DFT results

the reaction CHCHCHCCHCHO* → CHCHCHCCHCO* + H* on Ir(111)
functional: harmonic transition-state theory on rev-vdW-DF2
remark: this method missed its lab check on barriers
log10 of the forward rate constant in s⁻¹ (200 °C): 11.4
log10 of the forward rate constant in s⁻¹ (300 °C): 11.6
log10 of the forward rate constant in s⁻¹ (400 °C): 11.8
log10 of the backward rate constant in s⁻¹ (300 °C, per site at unit coverages): 6.6

the reaction Ni(iPr-amd)* → Ni(CH3CH(CH2)NC(CH3)NCH(CH3)CH3)* + H* on Al/Ni-terminated NiAl(110), iPr-amd: N,N'-diisopropylacetamidinate
functional: harmonic transition-state theory on rev-vdW-DF2
remark: this method missed its lab check on barriers; the barrier may be too low, as DFT didn't follow the whole path
log10 of the forward rate constant in s⁻¹ (200 °C): 6.1
log10 of the forward rate constant in s⁻¹ (300 °C): 7.3
log10 of the forward rate constant in s⁻¹ (400 °C): 8.1
log10 of the backward rate constant in s⁻¹ (300 °C, per site at unit coverages): 11.0

the reaction OCHCHCO* → OCCHCO* + H* on Co(0001)
functional: harmonic transition-state theory on rev-vdW-DF2
remark: this method missed its lab check on barriers
log10 of the forward rate constant in s⁻¹ (200 °C): 11.8
log10 of the forward rate constant in s⁻¹ (300 °C): 12.0
log10 of the forward rate constant in s⁻¹ (400 °C): 12.2
log10 of the backward rate constant in s⁻¹ (300 °C, per site at unit coverages): 8.5
log10 of the reaction probability per collision from the gas (300 °C): 0.0

surface reaction COOH_ads → CO2_ads + H_ads on tetragonal MoSi2(110) terminated by both Mo and Si atoms
functional: harmonic transition-state theory on RPBE//rev-vdW-DF2
log10 of the forward rate constant in s⁻¹ (200 °C): 5.9
log10 of the forward rate constant in s⁻¹ (300 °C): 7.2
log10 of the forward rate constant in s⁻¹ (400 °C): 8.2
log10 of the backward rate constant in s⁻¹ (300 °C, per site at unit coverages): 5.6

the reaction Ru(C2H5)F4* → Ru(C2H4)F4* + H* on Ru(0001)
functional: harmonic transition-state theory on optB88-vdW//rev-vdW-DF2
remark: the same calculation in rev-vdW-DF2 missed its lab check on barriers
log10 of the forward rate constant in s⁻¹ (200 °C): 5.0
log10 of the forward rate constant in s⁻¹ (300 °C): 6.3
log10 of the forward rate constant in s⁻¹ (400 °C): 7.2
log10 of the backward rate constant in s⁻¹ (300 °C, per site at unit coverages): 2.9

the reaction CHC(O)CHC* → CCHCO* + CH* on Mo(110)
functional: harmonic transition-state theory on RPBE//rev-vdW-DF2
log10 of the forward rate constant in s⁻¹ (200 °C): 8.0
log10 of the forward rate constant in s⁻¹ (300 °C): 8.9
log10 of the forward rate constant in s⁻¹ (400 °C): 9.6
log10 of the backward rate constant in s⁻¹ (300 °C, per site at unit coverages): 1.9

NH2* → NH* + H* on C49 TiSi2(021) (Si-terminated, a < c < b setting)
functional: harmonic transition-state theory on rev-vdW-DF2
remark: this method missed its lab check on barriers
log10 of the forward rate constant in s⁻¹ (200 °C): 2.3
log10 of the forward rate constant in s⁻¹ (300 °C): 4.2
log10 of the forward rate constant in s⁻¹ (400 °C): 5.5
log10 of the backward rate constant in s⁻¹ (300 °C, per site at unit coverages): 4.0

reaction Ti(CH3NCH2)(N(CH3)2)* → Ti(N(CH3)2)* + CH3NCH2* on N/Ti-terminated TiN(100)
functional: harmonic transition-state theory on optB88-vdW//rev-vdW-DF2
remark: the same calculation in rev-vdW-DF2 missed its lab check on barriers
log10 of the forward rate constant in s⁻¹ (200 °C): -8.2
log10 of the forward rate constant in s⁻¹ (300 °C): -4.3
log10 of the forward rate constant in s⁻¹ (400 °C): -1.6
log10 of the backward rate constant in s⁻¹ (300 °C, per site at unit coverages): 12.9

CHCCHCO* → CHCCHC* + O* on Rh(111)
functional: harmonic transition-state theory on r2SCAN+rVV10//rev-vdW-DF2
remark: the same calculation in rev-vdW-DF2 missed its lab check on barriers; the slab's lower magnetic state isn't used
log10 of the forward rate constant in s⁻¹ (200 °C): -5.2
log10 of the forward rate constant in s⁻¹ (300 °C): -2.0
log10 of the forward rate constant in s⁻¹ (400 °C): 0.2
log10 of the backward rate constant in s⁻¹ (300 °C, per site at unit coverages): -1.7
log10 of the reaction probability per collision from the gas (300 °C): 0.0

the reaction SiHF3* → SiHF2* + F* on Si-terminated CoSi2(111)
functional: harmonic transition-state theory on rev-vdW-DF2
remark: this method missed its lab check on barriers
log10 of the forward rate constant in s⁻¹ (200 °C): 2.0
log10 of the forward rate constant in s⁻¹ (300 °C): 3.7
log10 of the forward rate constant in s⁻¹ (400 °C): 4.9
log10 of the backward rate constant in s⁻¹ (300 °C, per site at unit coverages): 1.9
log10 of the reaction probability per collision from the gas (300 °C): -10.0

the reaction Mo(NH2)Cl* → Mo(HCl)(NH)* on Mo/N-terminated β-Mo2N(001)
functional: harmonic transition-state theory on RPBE//rev-vdW-DF2
remark: the program warned about an electronic state
log10 of the forward rate constant in s⁻¹ (200 °C): -13.1
log10 of the forward rate constant in s⁻¹ (300 °C): -8.3
log10 of the forward rate constant in s⁻¹ (400 °C): -4.9

surface reaction Al(CH3)2(ads) + TiCl4(ads) → Al(CH3)2Cl(ads) + TiCl3(ads) on Al-terminated Al3Ti(110)
functional: harmonic transition-state theory on rev-vdW-DF2
remark: this method missed its lab check on barriers; further bonds break past the saddle
log10 of the forward rate constant in s⁻¹ (200 °C, per site at unit coverages): 7.2
log10 of the forward rate constant in s⁻¹ (300 °C, per site at unit coverages): 8.1
log10 of the forward rate constant in s⁻¹ (400 °C, per site at unit coverages): 8.8

dissociation of adsorbed CH2NCH2 into adsorbed CH2N and CH2 on the Si-terminated NiSi2(111) surface
functional: harmonic transition-state theory on r2SCAN+rVV10//rev-vdW-DF2
remark: the same calculation in rev-vdW-DF2 missed its lab check on barriers
log10 of the forward rate constant in s⁻¹ (200 °C): -1.8
log10 of the forward rate constant in s⁻¹ (300 °C): 1.1
log10 of the forward rate constant in s⁻¹ (400 °C): 3.1
log10 of the backward rate constant in s⁻¹ (300 °C, per site at unit coverages): 2.6

surface reaction NbCl5(ads) + SiI3(ads) → NbCl4(ads) + SiClI3(ads) on Si-terminated NbSi2(10-12)
functional: harmonic transition-state theory on RPBE//rev-vdW-DF2
remark: a lower path, on which other bonds change too, may exist; further bonds break past the saddle
log10 of the forward rate constant in s⁻¹ (200 °C, per site at unit coverages): -1.8
log10 of the forward rate constant in s⁻¹ (300 °C, per site at unit coverages): 0.6
log10 of the forward rate constant in s⁻¹ (400 °C, per site at unit coverages): 2.4
log10 of the backward rate constant in s⁻¹ (300 °C, per site at unit coverages): 4.1

the reaction NiCp2* → Ni(Cp)* + (Cp)* on Ni-terminated δ-Ni2Si(100) (axes b < a < c)
functional: harmonic transition-state theory on optB88-vdW//rev-vdW-DF2
remark: the same calculation in rev-vdW-DF2 missed its lab check on barriers; DFT didn't follow the whole path; the saddle is mainly another motion than the bond's breaking
log10 of the forward rate constant in s⁻¹ (200 °C): 6.3
log10 of the forward rate constant in s⁻¹ (300 °C): 7.5
log10 of the forward rate constant in s⁻¹ (400 °C): 8.3
log10 of the backward rate constant in s⁻¹ (300 °C, per site at unit coverages): -13.6
log10 of the reaction probability per collision from the gas (300 °C): 0.0

reaction Al(N(CH3)2)2(acac)* → Al(N(CH3)2)(acac)* + N(CH3)2* on Al-terminated RuAl(100), acac: acetylacetonate
functional: harmonic transition-state theory on rev-vdW-DF2
remark: this method missed its lab check on barriers; the program warned about an electronic state
log10 of the forward rate constant in s⁻¹ (200 °C): 9.4
log10 of the forward rate constant in s⁻¹ (300 °C): 9.9
log10 of the forward rate constant in s⁻¹ (400 °C): 10.2
log10 of the backward rate constant in s⁻¹ (300 °C, per site at unit coverages): 9.9
log10 of the reaction probability per collision from the gas (300 °C): 0.0